Formula, Case, Functional, Remark, Result
polar o-phase (Pca21) ZrO2(001) with RuAl(110) top and bottom contacts shorted together, "8 cation planes thick, CsCl-type RuAl strained to fit the film, abrupt single-domain model, polarization counted from cubic fluorite, polarized from bottom to top, with one O moved from the film's outermost layer into the electrode at the top interface, one per 80 Å², neutral cell", r2SCAN+rVV10, not checked against measurements, "defect-to-bottom-electrode electron transfer (Bader, electrode atoms only) 0.00; excess Bader electron count due to the defect, summed over the top electrode's own atoms -0.74; Bader charge, displaced O atom -1.41 e; penetration depth of the moved O into the electrode, measured from its first metal plane 1.38 Å"
monoclinic O2Zr, "complex of a substitutional N impurity at the O site and a substitutional N impurity at the O site, charge +1, spin 1/2, on the O site with 3 Zr at a mean 2.09 Å and the O site with 3 Zr at a mean 2.09 Å, about C1 symmetry, nucleus: Zr with 5 O at 2.10 to 2.19 Å and 2 N at 2.11 to 2.21 Å, 2.11 Å from the atom with the most spin", PBEsol on HSE06 geometries, -, CQ(⁹¹Zr) -44.9 MHz; Voronoi atomic spin population ρ 0.005 electrons